Simulation summary

Formula & System & Theory & Remark & Segregation energy from a substitutional site in bulk W (negative if bound) (most stable site) [eV] \\
\hline
rhenium solute at the Σ5 (310)[001] coincidence-site-lattice symmetric tilt boundary in bcc tungsten & one segregated atom for every 0.79 nm² of boundary & RPBE & the same calculation in r2SCAN missed its lab check & -0.39 \\